crystal; system; method; remark; d_min(Ru–Ru) [angstrom]; max. Ru-Ru bond distance [angstrom]; interatomic distance of the Ru-Ti bond (substrate to adsorbate) [angstrom]; interatomic distance of the Ru-Br bond (substrate to adsorbate) [angstrom]
clean (0001) surface of ruthenium; "surface Ru atom (bonded to 9 Ru, and to Ti and Br of the adsorbate; level with the adsorbate-free surface's top heavy atom; one of 4 alike) beside intact adsorbed TiBr4, coverage 0.99 per nm²"; r2SCAN+rVV10; partly dissociated, with a bond stretched by over 18%; 2.58; 2.82; 2.39; 2.63